With rMS-RPBEl, we obtain for CoNiTe4 (#12) an average DOS within approximately ±0.2 eV of the Fermi level of 0.395 states/eV per atom.
With r2SCAN+SOC, we obtain for Y2Pt6Si (R-3m) an average DOS within approximately ±0.2 eV of the Fermi level of 0.343 states/eV per atom.
With vdW-DF3-opt1, we obtain for the (001) facet of TaCu (#129) (film 15.1 angstroms in thickness) an average DOS within approximately ±0.2 eV of the Fermi level of 1.026 states/eV per atom.
Calculations on the (101) facet of ordered Ta0.8Nb0.2W (#123) (film 9.4 angstroms in thickness) with HSE yield an average DOS within approximately ±0.2 eV of the Fermi level of 0.624 states/eV per atom.